First-principles data

Q: What does DFT-LDA give for wurtzite AlN with Ca on 8.33% of the cation sites and Zr on 8.33% of the cation sites ((0001) film at +3% biaxial strain, one quasi-random Al40Ca4Zr4N48 cell) (remark: the same calculation in r2SCAN+rVV10 missed its lab check)?
A: The thickness-mode electromechanical coupling coefficient kt² is 25.5 %.

Task: estimate the DFT-LDA result for wurtzite AlN co-doped with Ca (16.7% of cation sites) and Ti (16.7% of cation sites) (film orientation (0001), +3% biaxial strain, Al32Ca8Ti8N48 simulation cell, one quasi-random structure) (remark: the same calculation in r2SCAN+rVV10 missed its lab check).
Answer: thickness-mode electromechanical coupling coefficient kt² 24.6 %

Task: estimate the r²SCAN result for wurtzite AlN co-doped with Mg (8.33% of cation sites) and Si (8.33% of cation sites) (0 GPa, Al40Mg4Si4N48 quasirandom supercell, single configuration) (remark: the same calculation in r2SCAN+rVV10 missed its lab check).
Answer: thickness-mode electromechanical coupling coefficient kt² 6.5 %

Q: What does r²SCAN+rVV10 give for wurtzite AlN with B on 12.5% of the cation sites and Y on 12.5% of the cation sites (stress-free, one quasi-random Al36B6Y6N48 cell) (remark: this method missed its lab check)?
A: The thickness-mode electromechanical coupling coefficient kt² is 8.8 %.

Q: What does HSE give for wurtzite AlN co-doped with Ca (16.7% of cation sites) and Zr (16.7% of cation sites) (0 GPa, Al32Ca8Zr8N48 quasirandom supercell, single configuration) (remark: the same calculation in r2SCAN+rVV10 missed its lab check)?
A: The thickness-mode electromechanical coupling coefficient kt² is 8.8 %.

Q: What does r²SCAN give for wurtzite AlN co-doped with Li (8.33% of cation sites) and Ta (8.33% of cation sites) (0 GPa, Al40Li4Ta4N48 quasirandom supercell, single configuration) (remark: the same calculation in r2SCAN+rVV10 missed its lab check)?
A: The thickness-mode electromechanical coupling coefficient kt² is 12.8 %.

Task: estimate the r²SCAN+rVV10 result for wurtzite AlN co-doped with Mg (16.7% of cation sites) and Zr (16.7% of cation sites) (film orientation (0001), +1% biaxial strain, Al32Mg8Zr8N48 simulation cell, one quasi-random structure) (remark: this method missed its lab check).
Answer: thickness-mode electromechanical coupling coefficient kt² 22.6 %

Q: What does r²SCAN+rVV10 give for wurtzite Al0.75Sc0.25N with Ga on 33.3% of the cation sites (stress-free, one quasi-random Al20Ga16Sc12N48 cell) (remark: this method missed its lab check)?
A: The thickness-mode electromechanical coupling coefficient kt² is 10.7 %.

Q: What does r²SCAN give for wurtzite AlN co-doped with Mg (25% of cation sites) and Ta (12.5% of cation sites) (film orientation (0001), +3% biaxial strain, Al30Mg12Ta6N48 simulation cell, one quasi-random structure) (remark: the same calculation in r2SCAN+rVV10 missed its lab check; functionals disagree widely)?
A: The thickness-mode electromechanical coupling coefficient kt² is 38.4 %.

Task: estimate the DFT-LDA result for wurtzite AlN co-doped with Ca (8.33% of cation sites) and Ti (8.33% of cation sites) (film orientation (0001), 0% biaxial strain, Al40Ca4Ti4N48 simulation cell, one quasi-random structure) (remark: the same calculation in r2SCAN+rVV10 missed its lab check).
Answer: thickness-mode electromechanical coupling coefficient kt² 10.5 %

Q: What does HSE give for wurtzite GaN co-doped with Ca (8.33% of cation sites) and Zr (8.33% of cation sites) (0 GPa, Ga40Ca4Zr4N48 quasirandom supercell, single configuration) (remark: not checked against measurements)?
A: The thickness-mode electromechanical coupling coefficient kt² is 3.6 %.

Q: What does DFT-LDA give for wurtzite AlN co-doped with 25% Mg and 25% Zr on the cation sublattice, with the dopants forming complete columns along the c axis (unstrained Al24Mg12Zr12N48 supercell) (remark: the same calculation in r2SCAN+rVV10 missed its lab check)?
A: The thickness-mode electromechanical coupling coefficient kt² is 23.7 %.